- MoScGe (Pnma, orthorhombic), (210) surface plane: DFT (r2SCAN) workfunction 4.30 eV
- SrZn3O4 (Cmc21): r²SCAN+rVV10 heat of formation -1.95 eV/atom
- ScHfPt2 (Fm-3m), (331) surface: DFT (r2SCAN) workfunction 3.51 eV
- Bi2Sr9Te6 (P-3m1, trigonal): r²SCAN+rVV10 magnetization M 0.00 μB per atom